Within hybrid DFT (HSE06), the calcium zinc hafnium oxide CaZnHf2O6 (Imm2) is found to have a theoretical E_g^dir of 5.036 eV and a directionally averaged hole effective mass (harmonic mean) of 1.232 mₑ.